Simulation summary

Formula	System	Method	Remark	C_Q(¹⁷O) [MHz]	Quadrupolar asymmetry
In-Ga-O in the amorphous phase (In:Ga at. ratio 2:1)	O atom (bonded to 2 In and 2 Ga; 2.65 Å from the defect) at interstitial H (charge -1; as H on metal; nearest metals In at 1.8 Å, Ga at 2.5 Å, Ga at 2.8 Å, Ga at 2.9 Å and Ga at 3.0 Å)	r²SCAN	such values missed their lab check; a learned potential made the glass; usually not the lowest form at this charge; includes a lasting rearrangement of the glass	-3.79	0.23